Computed values

Crystal; Symmetry; Case; Functional; Remark; Electron effective mass m* [mₑ]; experimental value
GaAl4As4Sb; Imm2; -; PBEsol; -; 0.12; -
Cd3Bi2S2Cl8; C2/m, #12; -; r²SCAN+D4; -; 0.80; -
MgTaVO6; Cm, #8; -; r²SCAN; doubtful; 2.49; -
PbTeWO6; P3, #143; -; WC; -; 1.10; -
LaBiO3; C2/m, #12; -; mBJ; -; 1.28; -
Sn2ZrPbO6; P4mm, #99; at 5 GPa; LDA; -; 0.35; -
NaZn2AlSe4; P1, #1; -; r²SCAN; -; 0.17; -
barium magnesium tetrafluoride; Cmcm, #63; +3% [010] uniaxial strain, lateral dimensions fixed; r²SCAN; -; 0.52; -
In4Ga2Se5S; P3m1, #156; at 6 GPa; HSE06+D3; doubtful; 0.35; -
LiLu2NbO6; P21/c, #14; (010)-plane biaxial strain: -0.8%; r²SCAN; -; 1.29; -
tristrontium dibismuthide; R-3c, #167; -; r²SCAN; -; 0.15; -
Cs2Tl3I2Br3; C2/m, #12; -; MVS; -; 0.92; -
InScN2; P-3m1, #164; -; OFR2; -; 0.17; -
C5H12Te4; I-4; -; r²SCAN+rVV10; doubtful; 1.03; -
LaRhH6; R-3m, #166; -; PBEsol; -; 0.53; -
Mg4CdSe2Te3; R3m, #160; -; r²SCAN; -; 0.21; -
Li2KICl2; I-42m, #121; fixed Li2TlICl2 cell; rMS-RPBEl; -; 0.46; -
powellite (calcium molybdenum oxide); -; -; r²SCAN; -; 2.73; -
Au2CdSiS2Se2; C2, #5; -; mTASK; -; 0.29; -
Cd4SSe3; Pmm2, #25; -; TASK; -; 0.16; -
corundum-type In2O3; R-3c; +2.25% shear strain between [1-100] and [11-20]; PBEsol; -; 0.15; unstrained In2O3 (Ia-3): electron mass = 0.3 m_e (density-of-states)
epsilon-diindium trisulfide; -; -0.75% axial strain in the [0001] direction; LDA; doubtful: the gap is so narrow that the bands may be inverted; 0.06; -
BeCd2SeTe2; Imm2; on the lattice of BeZn2SeTe2; mBJ; -; 0.42; -
CsAgS3; C2/c; +1% biaxial strain in the (001) plane; PBEsol; -; 0.44; -
CsGeN; P4/nmm, #129; -; HSE06; doubtful: the cells may differ in a second way, such as a distortion that only some of them made, so their differences needn't come from the stated change; 2.41; -
high-temperature barium metasilicate; -; -; r²SCAN; -; 0.44; -
Ga3Al2P4As; R3m, #160; (0001)-plane biaxial strain: +0.5%; TPSS; -; 0.36; -
Sr2MgS3; P-3m1, #164; -; TASK; -; 0.44; -
Cd3Be5S4Se4; P3m1; -; rVV10; -; 0.20; -
elemental silicon; C2/m, #12; (010)-plane biaxial strain: +3.6%; GFN1-xTB (tight binding); -; 0.38; unstrained Si (phase not stated): electron mass = 0.19 m_e (lowest value of the anisotropic mass)
orthorhombic perovskite barium metatitanate; -; +4.5% shear deformation between [010] and [100]; r²SCAN; -; 0.85; BaTiO3 (P4mm): electron mass = 6.5 m_e (n-type)
lutetium orthotantalate; Cmc21, #36; -; LAK; -; 1.68; -